1144-type KCaFe4As4 was studied in GGA-PBE, where its density ρ equals 5.31 g cm⁻³, its decomposition energy (negative if stable) equals 0 meV per atom, its atomization energy per atom equals 3.85 eV/atom and its Fermi-level density of states equals 0.56 per eV per atom.